First-principles data

We ran PBE on As5 Ga3 In2 (space group R3m) and found that its calculated highest occupied to lowest unoccupied eigenvalue gap is 0.000 eV.

When Cd substituting for Al in Ga2AlBAs4 (space group P3m1) (1 in 9) is calculated with PBE+D3(BJ), the calculated highest occupied to lowest unoccupied eigenvalue gap is 0.000 eV.

When a neutral Se vacancy (V_{Se}) (site 3 of 3) in Mo2 Se3 Te1 (space group P3m1) (simulation box of 24 atoms) is calculated with LDA, the calculated highest occupied to lowest unoccupied eigenvalue gap is 0.173 eV.

We ran BLYP on Ge-site Al (Al_{Ge}) (site 2 of 2) in C1 Ge2 Si7 (space group P1) (sublattice concentration 1/8) and found that its calculated highest occupied to lowest unoccupied eigenvalue gap is 0.000 eV.

When Ga2 P1 Sb1 (space group P-4m2) is calculated with PBEsol, the calculated highest occupied to lowest unoccupied eigenvalue gap is 0.103 eV.

When Zr substituting for Mo in β-MoSi2 (space group P6222) (1 in 9) is calculated with HSE06, the calculated highest occupied to lowest unoccupied eigenvalue gap is 0.133 eV.

We ran PBEsol on a neutral Ga vacancy (V_{Ga}) (site 4 of 4) in As3 Ga4 Sb1 (space group P3m1) (simulation box of 32 atoms) and found that its calculated highest occupied to lowest unoccupied eigenvalue gap is 0.000 eV.

We ran PBEsol on In1 N5 Sc4 (space group I4/mmm) and found that its calculated highest occupied to lowest unoccupied eigenvalue gap is 0.106 eV.

We ran LDA on Hf2 Pt1 Se10 Sn2 (space group P3m1) and found that its calculated highest occupied to lowest unoccupied eigenvalue gap is 0.000 eV.

We ran HSE06 on neutral Se on the Pb site (Se_{Pb}) in rock-salt lead(II) selenide (simulation box of 32 atoms) and found that its calculated highest occupied to lowest unoccupied eigenvalue gap is 0.000 eV.

We ran LDA on I at a substitutional site (I_{Te}) in trigonal tellurium (space group P3121) (11.1% I doping) and found that its calculated highest occupied to lowest unoccupied eigenvalue gap is 0.000 eV.

When a neutral Ge vacancy (V_{Ge}) (site 2 of 5) in Ge5 Si7 (space group Cm) (simulation box of 36 atoms) is calculated with LDA, the calculated highest occupied to lowest unoccupied eigenvalue gap is 0.000 eV.

When a neutral W interstitial in W2Mo2S5Se3 (space group P3m1) (48-atom cell) is calculated with optB86b-vdW (remark: doubtful: a label or description may not fit the structure that was computed), the calculated highest occupied to lowest unoccupied eigenvalue gap is 0.000 eV.

When Sn-site Sb (Sb_{Sn}) in 2H-tin(IV) sulfide (space group P-3m1) (sublattice concentration 1/9) is calculated with HSE06, the calculated highest occupied to lowest unoccupied eigenvalue gap is 0.145 eV and the highest spin moment of any atom is 0.191 μB.

When Pt-site Bi (Bi_{Pt}) (next to 6 Se) in Pt1 S1 Se1 (space group P3m1) (sublattice concentration 1/8) is calculated with LDA, the calculated highest occupied to lowest unoccupied eigenvalue gap is 0.000 eV.

We ran revPBE+D3(BJ) on a neutral Sb interstitial in Sb4STe5 (space group P1) (30-atom cell) and found that its calculated highest occupied to lowest unoccupied eigenvalue gap is 0.000 eV.

We ran optB86b-vdW on a neutral S vacancy (V_{S}) (site 3 of 3) in Pb6 S5 Se1 (space group P2/m) (simulation box of 24 atoms) and found that its calculated highest occupied to lowest unoccupied eigenvalue gap is 0.000 eV.

We ran HSE06 on O-site P (P_{O}) (site 1 of 4) in orthorhombic lanthanum tantalate (6.25% P doping) and found that its calculated highest occupied to lowest unoccupied eigenvalue gap is 1.629 eV, its net spin magnetization integrated over the cell is 1 μB and its highest spin moment of any atom is 0.322 μB.

We ran rSCAN on neutral Pb on the S site (Pb_{S}) in Pb3 S1 Se2 Sn1 Te1 (space group Pmmm) (simulation box of 32 atoms) and found that its calculated highest occupied to lowest unoccupied eigenvalue gap is 0.000 eV.

We ran HSE06 on Ba-site K (K_{Ba}) (site 1 of 3) in Ba5 O6 Sr1 (space group C2/m) (sublattice concentration 1/10) and found that its calculated highest occupied to lowest unoccupied eigenvalue gap is 0.000 eV.

When Ga-site Cd (Cd_{Ga}) (site 1 of 3) in Al2 As4 Ga3 Sb1 (space group Cm) (sublattice concentration 1/9) is calculated with PBE, the calculated highest occupied to lowest unoccupied eigenvalue gap is 0.000 eV.

When neutral Al on the Ga site (Al_{Ga}) in Al1 Ga1 Ge2 Li2 (space group R3m) (simulation box of 24 atoms) is calculated with PBE, the calculated highest occupied to lowest unoccupied eigenvalue gap is 0.046 eV.

When niobium phosphide (space group I41md) is calculated with LDA (remark: doubtful), the calculated highest occupied to lowest unoccupied eigenvalue gap is 0.092 eV.

We ran r2SCAN on Si-site Ga (Ga_{Si}) (next to 1 Pd, 3 Pt and 5 Ti) in Pd1 Pt1 Si2 Ti2 (space group Pmn21) (sublattice concentration 1/8) and found that its calculated highest occupied to lowest unoccupied eigenvalue gap is 0.000 eV.

We ran LAK on a neutral Bi-on-As antisite in BiAs (space group R3m) (32-atom cell) and found that its calculated highest occupied to lowest unoccupied eigenvalue gap is 0.051 eV.

When Te-site Br (Br_{Te}) (next to 6 Bi) in a sheet of Bi2 Ge1 Te4 (in-plane strain εxx = εyy = +3%, 25% Br) is calculated with PBE, the calculated highest occupied to lowest unoccupied eigenvalue gap is 0.000 eV.

When Se-site Br (Br_{Se}) in S1 Se1 Si1 (space group Pban) (sublattice concentration 1/16) is calculated with r2SCAN+D3(BJ), the calculated highest occupied to lowest unoccupied eigenvalue gap is 1.269 eV.

When C-site B (B_{C}) (site 2 of 3) in tin carbide (space group P63mc) (sublattice concentration 1/24) is calculated with PBEsol, the calculated highest occupied to lowest unoccupied eigenvalue gap is 0.000 eV.

When Al2 B3 N4 P1 (space group Cm) is calculated with HSE06, the calculated highest occupied to lowest unoccupied eigenvalue gap is 1.055 eV.

When In-site Si (Si_{In}) (site 4 of 8) in In8 S2 Se3 Te3 (space group P3m1) (12.5% Si doping) is calculated with PBE+D3(BJ), the calculated highest occupied to lowest unoccupied eigenvalue gap is 0.000 eV.

When Nb substituting for Zr (site 2 of 2) in ZrSnSSe3 (space group Cm) (1 in 6) is calculated with PBE+D3(BJ) (remark: doubtful: the moment doesn't fit the electron count, so bands are partly filled on this k-mesh), the calculated highest occupied to lowest unoccupied eigenvalue gap is 0.000 eV.

When a neutral Ga-on-P antisite (site 1 of 4) in In2Ga5P7 (space group Imm2) (28-atom cell) is calculated with r2SCAN+D3(BJ)-ATM, the calculated highest occupied to lowest unoccupied eigenvalue gap is 0.000 eV.